DFT results

crystal	space group	method	formation energy per atom [eV/atom]
Sr2Pd5Ga3	Ibam	r²SCAN	-0.72
rhombohedral Ca2Pt6SnB	R-3m, no. 166	r²SCAN	-0.77
monoclinic Sc2Co4Ga3	C2/m, no. 12	r²SCAN	-0.36
InGaS2	I4/mcm	r²SCAN	-0.65
orthorhombic Cs2RbMnO4	Imm2, no. 44	r2SCAN+U	-1.76
triclinic BaOs2F12	P-1, no. 2	r2SCAN+rVV10	-2.52
orthorhombic TlGeI3	Pnma, no. 62	r2SCAN+rVV10	-0.48
monoclinic Na3Co5O10	Cm, no. 8	r2SCAN+U	-1.36